Computed values

1. Ca12Te4O25 (P1): DFT-HSE06 calculated smallest valence-to-conduction band separation at the same k-point 4.47 eV, calculated electronic band gap Eg with SOC included 4.46 eV
2. IrMgAc3 (Pnma): r²SCAN+rVV10 volumetric mass density 7.83 g/cm^3, formation energy ΔEcp relative to the most competing phases 97 meV/atom, cohesive energy per atom 4.50 eV/atom, density of states at the Fermi level 0.85 per eV per atom